Simulation summary

At the r²SCAN level, Ca2ZnGa (P4/mmm) shows an interband imaginary permittivity ε″ at 3 eV of 6.0 and an interband imaginary permittivity ε″ at 5 eV of 4.7.